Simulation summary

HSE06 predicts that silicon on the gallium site (4-fold site) in orthorhombic SrFeGa$_{4}$ [Pmma] (1 in every 16 substituted) has a density of states within about 0.4 eV of the Fermi level of 0.283 states/eV per atom, a spin polarisation near the Fermi level of -13.38 % and a largest spin moment on one atom of 2.578 μB.